Formula & Space group & System & Method & Remark & Result \\
\hline
CHOH adsorbed on the MeCp-precovered Ir(211) surface (1.6 MeCp/nm²) & - & 1.82 nm² surface supercell & r2SCAN+rVV10//rev-vdW-DF2 & the same calculation in rev-vdW-DF2 missed its lab check on clean surfaces; the clean surface's cell may differ in width & change in adsorption energy from the clean surface (positive if weaker) -0.02 eV \\
monoclinic (P21/c) Hf0.5Zr0.5O2 with Al on 12.5% of the cation sites and W on 6.25% of the cation sites & - & stress-free, one quasi-random Hf13Zr13Al4W2O64 cell & r2SCAN+rVV10 & - & mean bond length of Al 1.906 Å \\
monoclinic HfO2 & P21/c & Ag on Hf's site, charge 0, spin 1/2, about C1 symmetry & r2SCAN on HSE06 geometries & - & net spin on all the Ag atoms 0.01 electrons; net spin on all the Hf atoms -0.03 electrons; net spin on all the O atoms 1.02 electrons \\
amorphous HfO$_{2}$/amorphous In$_{3}$GaZn$_{2}$O$_{8}$ heterostructure & - & Zn atom (bonded to 4 O at 1.90 to 2.12 Å; 4.0 Å from the defect's centre; 2.1 Å into the amorphous In3GaZn2O8 from the interface) at an O vacancy with added 2 H (charge +4; 0.7 Å into the amorphous HfO2 from the interface) in a stack & DFT-HSE06 & one small model of the interface; includes a wider rearrangement of the stack; the passivant doesn't stay bonded at the defect & intrinsic-atomic-orbital (IAO) charge of Zn (ground state) 1.52 e \\
HCOO on Mo(110) with 1.7 preadsorbed C$_{6}$H$_{6}$ per nm² & - & 1.75 nm² surface supercell & r2SCAN+rVV10//rev-vdW-DF2 & the same calculation in rev-vdW-DF2 missed its lab check on clean surfaces & formation energy (against H2O(g), CH4(g) and H2(g)) -0.15 eV \\
hexafluoroacetylacetone (enol) adsorbed on fluorinated anatase TiO2(101), with 5.2 terminal F and 5.2 bridging F per nm² & - & molecular adsorption, coverage 0.86 nm⁻² & r2SCAN+rVV10 & - & net Bader charge on the adsorbate 0.01 e; vacuum level shift on adsorption -0.03 eV \\
V_O near the interfaces of a Hf$_{0.5}$Zr$_{0.5}$O$_{2}$/SiO$_{2}$ bilayer on Si(001) & - & 1.6 Å into the amorphous SiO2 from interface 2, the first interface of SiO2 with Hf0.5Zr0.5O2, at a site bonded to 2 Si, Fermi level at the VBM of Si, against O2 molecules & DFT-HSE06 & one site in one model; not checked against measurements & formation energy (charge 0) 5.07 eV \\
an O vacancy with added NH near the interface of nitrided SiO2 on the polar faces of 4H-SiC & - & 0.9 Å into the amorphous SiO2 from interface 1, the Si face, (0001), of 4H-SiC against nitrided SiO2 & HISS & one site in one model; the passivant doesn't stay bonded at the defect; includes a wider rearrangement of the stack; not checked against measurements & passivation reaction energy (negative if exothermic) exchanging atoms with N2 molecules and H2 molecules (Fermi level at mid-gap of 4H-SiC) -3.37 eV; passivation reaction energy (negative if exothermic) from NH3, releasing H2 (Fermi level at mid-gap of 4H-SiC) -2.14 eV \\